Compound; Symmetry; Case; Theory; Remark; Result
intermetallic TaW₂; #139; vanadium substitutional on tungsten, 1/18 substitution; GGA-PBEsol; -; electronic DOS in a window of about ±0.4 eV centered on the Fermi energy 0.521 states/eV per atom
Pb₃MgS₃Se; #1; neutral lead-site vacancy (V_Pb) (site 2 of 3), pure-element reservoirs, 32-atom supercell; optB86b-vdW; doubtful: it includes the strain energy of another functional's geometry; formation energy E_f 2.44 eV
titanium copper antimonide Ti₁₀CuSb₅; #5; -; AM05; -; electronic DOS in a window of about ±0.4 eV centered on the Fermi energy 0.984 states/eV per atom
B₅N₄P; #44; neutral boron-site vacancy (V_B) (next to 2 N and 2 P), pure-element reservoirs, 70-atom supercell; PET-MAD-S 1.6+D3(BJ) (machine-learned potential); doubtful: the cell isn't fully relaxed; formation energy E_f -0.88 eV